GdCoGe3 in I4mm by r2SCAN meta-GGA => formation energy -0.49 eV/atom
SrTe3 in P-421m by B1WC => calculated smallest direct gap 1.706 eV